Calculated properties

Crystal & Case & Theory & Remark & Transition-state energy (relative to the separated reactants) [eV] & Activation barrier (from the adsorbed state) [eV] \\
\hline
amorphous HfO2 with 6.7 OH per nm² & reaction [C8H17O3P]* + HfCl4 → Cl* + [C8H17O3P]HfCl3* at a full inhibitor layer of octylphosphonic acid (bound by OctPO3H2 + OH* → PC8H17O3* + H* + H2O; 5.0 per nm²), 1.19 nm² cell & HSE06-D3(BJ)//r2SCAN+rVV10 & not checked against measurements; one patch of a glass that a learned potential made; the reference layer relaxed to a lower form; the top may be a constrained point on the way into the layer & 1.28 & 1.70 \\